Formula, Case, Theory, Remark, Result
Al-O bond-breaking reaction in aqueous etching of Al silicate by the F⁻ ion (cluster model Al(OH)₂(H₂O)-OSi(OH)₃), "3 further explicit waters, etchant at 1 mol/L, a path on which the metal first binds the new group", DLPNO-CCSD(T)/CBS//B3LYP-D4 plus ωB97M-V/SMD solvation, "this method missed its lab check; in ωB97M-V/SMD it lies below a neighboring minimum, so is no barrier from that side; includes the metal's uptake of water; the metal may hold too few waters; forms with a further bridge, which can be much lower, were left out", "relative Gibbs energy of TS3 (Al-O scission, 25 °C, separated reactants = 0) -8.8 kJ mol⁻¹"
Si–Si bond cleavage by water in the Si cluster model Si(SiH₃)₂(OH)-SiH₃ in the aqueous phase, "6 further explicit waters, in pure water, associative path", PBE0-D3(BJ)/SMD//B3LYP-D4, "this method missed its lab check; in ωB97M-V/SMD it lies below a neighboring minimum, so is no barrier from that side", Gibbs free energy of TS3 (H transfer) relative to the separated reactants at 25 °C 75.7 kJ mol⁻¹
Si–N bond cleavage in SiF₃-NHSiH₃ (a silicon nitride cluster model) by OH⁻ with N(CH₃)₄⁺ in aqueous solution, "3 further explicit waters, etchant at 1 mol/L, its parts already together, associative path", PBE0-D3(BJ)/SMD//B3LYP-D4, "this method missed its lab check; in ωB97M-V/SMD it lies below a neighboring minimum, so is no barrier from that side", Gibbs free energy of TS3 (H transfer) relative to the separated reactants at 25 °C -31.1 kJ mol⁻¹; Gibbs free energy change at 25 °C on going from the separated reactants to transition state 4 (breaking of the Si-N bond) -34.7 kJ mol⁻¹
aqueous cleavage of the Si-N bond of Si(NH2)2F-NHSiH3 (a cluster model of silicon nitride) by NH2OH (by its O), "3 further explicit waters, etchant at 1 mol/L, associative path", r²SCAN-D4/SMD//B3LYP-D4, "this method missed its lab check; in ωB97M-V/SMD it lies below a neighboring minimum, so is no barrier from that side", "Gibbs free energy of TS3 (H transfer) relative to the separated reactants at 25 °C 13.0 kJ mol⁻¹; free energy of the H-transfer transition state TS4 relative to the isolated reactants at 25 °C -13.8 kJ mol⁻¹; Gibbs energy of the sixth transition state relative to the separated reactants (H transfer, 25 °C) -3.5 kJ/mol; Gibbs energy of the seventh transition state relative to the separated reactants (H transfer, 25 °C) -2.6 kJ/mol"
splitting of Si(OH)F₂-OSiH₃ (model cluster for SiO₂) at its Si–O bond by aqueous HF with two etchant molecules taking part, "3 further explicit waters, etchant at 1 mol/L, its parts already together, associative path", ωB97M-V/C-PCM//B3LYP-D4, "this method missed its lab check; in ωB97M-V/SMD it lies below a neighboring minimum, so is no barrier from that side", "Gibbs energy ΔG of transition state 3 (involving 4 hydrogen transfers) at 25 °C referenced to the reactants at infinite separation 35.7 kJ mol⁻¹; G_rel (TS5, H transfer, 25 °C, zero at separated reactants) 8.6 kJ mol⁻¹"
Si–N bond cleavage by aqueous OH⁻ in the silicon nitride cluster model Si(NHSiH₃)₂(NH₂)-NHSiH₃, "3 further explicit waters, etchant at 1 mol/L, associative path", PBE0-D3(BJ)/SMD//B3LYP-D4, "this method missed its lab check; in ωB97M-V/SMD it lies below a neighboring minimum, so is no barrier from that side", "relative Gibbs energy of TS3 (Si-N scission, 25 °C, separated reactants = 0) 56.0 kJ mol⁻¹"
"aqueous reaction Sn(OH)₃-OSi(OH)₃ + H₃PO₄ (Sn–O cleavage, Sn silicate cluster model)", "3 further explicit waters, etchant at 1 mol/L, a path on which the metal first binds the new group", ωB97M-V/C-PCM//B3LYP-D4, "this method missed its lab check; the vibrations don't confirm a saddle; includes the metal's uptake of water; the metal may hold too few waters; forms with a further bridge, which can be much lower, were left out", "relative Gibbs energy of TS3 (Sn-O scission, 25 °C, separated reactants = 0) -30.4 kJ mol⁻¹"
"the aqueous cleavage of the Si-H bond of SiH-H on an edge of a ten-atom cage cut from silicon and capped with H, as on a (100) face (a cluster model of silicon) by OH⁻", "3 further explicit waters, etchant at 1 mol/L, associative path", LC-ωPBE-D3(BJ)/SMD//B3LYP-D4, "this method missed its lab check; in ωB97M-V/SMD it lies below a neighboring minimum, so is no barrier from that side", Gibbs free energy of TS3 (H transfer) relative to the separated reactants at 25 °C 55.3 kJ mol⁻¹
the aqueous cleavage of the Si-N bond of Si(OH)2F-NHSiH3 (a cluster model of silicon nitride) by water (helped by H3PO4), "3 further explicit waters, etchant at 1 mol/L, associative path", PBE0-D3(BJ)/SMD//B3LYP-D4, "this method missed its lab check; in ωB97M-V/SMD it lies below a neighboring minimum, so is no barrier from that side", Gibbs free energy of TS3 (H transfer) relative to the separated reactants at 25 °C 28.7 kJ mol⁻¹
breaking of the silicon-silicon bond in SiH₂(SiH₃)-SiH₃ (a molecular model of silicon) by the OH⁻ ion in water, "3 further explicit waters, etchant at 1 mol/L, associative path", r²SCAN-D4/SMD//B3LYP-D4, "this method missed its lab check; in ωB97M-V/SMD it lies below a neighboring minimum, so is no barrier from that side", Gibbs free energy of TS3 (H transfer) relative to the separated reactants at 25 °C 30.3 kJ mol⁻¹
Si–N bond cleavage in Si(NH₂)₂F-NHSiH₃ (a silicon nitride cluster model) by OH⁻ with N(CH₃)₄⁺ in aqueous solution, "3 further explicit waters, etchant at 1 mol/L, its parts already together, associative path", ωB97M-V/SMD//B3LYP-D4, "this method missed its lab check; in ωB97M-V/SMD it lies below a neighboring minimum, so is no barrier from that side", "relative Gibbs energy of TS3 (Si-N scission, 25 °C, separated reactants = 0) 19.5 kJ mol⁻¹"
aqueous Si-Ge scission with HF₂⁻ as the etching species (Si(SiH₃)₂(OH)-GeH₃ cluster for SiGe), "3 further explicit waters, etchant at 1 mol/L, associative path", LC-ωPBE-D3(BJ)/SMD//B3LYP-D4, "this method missed its lab check; in ωB97M-V/SMD it lies below a neighboring minimum, so is no barrier from that side", Gibbs free energy of TS3 (H transfer) relative to the separated reactants at 25 °C 54.4 kJ mol⁻¹
the aqueous cleavage of the Sc-N bond of Sc(OH)2(H2O)-NHSc(OH)2(H2O) (a cluster model of ScN) by H3PO4, "3 further explicit waters, etchant at 1 mol/L, a path on which the metal first binds the new group", ωB97M-V/SMD//B3LYP-D4, "this method missed its lab check; no saddle was found, so a constrained structure stands in for it; includes the metal's uptake of water; the metal may hold too few waters; forms with a further bridge, which can be much lower, were left out", "relative Gibbs energy of TS3 (Sc-N scission, 25 °C, separated reactants = 0) -83.7 kJ mol⁻¹"
wet chemical oxidation of the Si-Si bond in silicon (cluster model SiHF₂-SiH₃) by aqueous HO₂⁻, "3 further explicit waters, etchant at 1 mol/L, multistep oxidation", LC-ωPBE-D3(BJ)/SMD//B3LYP-D4, this method missed its lab check; the vibrations don't confirm a saddle, "Gibbs energy of the third transition state relative to the separated reactants (Si-O forms and Si-O breaks, 25 °C) 20.1 kJ/mol"
aqueous Si-O scission with HF as the etching species (SiF₃-OSi(OSiH₃)₃ cluster for SiO₂), "3 further explicit waters, etchant at 1 mol/L, associative path", ωB97M-V/C-PCM//B3LYP-D4, "this method missed its lab check; in ωB97M-V/SMD it lies below a neighboring minimum, so is no barrier from that side", Gibbs free energy of TS3 (H transfer) relative to the separated reactants at 25 °C 12.3 kJ mol⁻¹
cleavage of the Si–Si bond in the Si cluster model Si(SiH₃)₂(OH)-SiH₃ by aqueous F⁻, "2 further explicit waters, etchant at 1 mol/L, associative path", ωB97M-V/C-PCM//B3LYP-D4, "this method missed its lab check; in ωB97M-V/SMD it lies below a neighboring minimum, so is no barrier from that side", Gibbs free energy of TS3 (H transfer) relative to the separated reactants at 25 °C 32.3 kJ mol⁻¹